DFT results

Within DFT (PBEsol), cubic perovskite CaFeO3 (Pm-3m) is found to have a net magnetization of 0.67 Bohr magnetons per atom. Within HSE06 hybrid DFT, strontium cobalt germanide (SrCo2Ge2) (#139) (on the lattice of SrRu2Ge2) is found to have a net magnetization of 0.81 Bohr magnetons per atom. Within r2SCAN meta-GGA, wurtzite manganese telluride (remark: not the ground state) is found to have a net magnetization of 2.50 Bohr magnetons per atom. Within HSE12s, Rh2Co3Ni intermetallic (#12) (+2% uniaxial strain along [001], other dimensions held) is found to have a net magnetization of 1.68 Bohr magnetons per atom.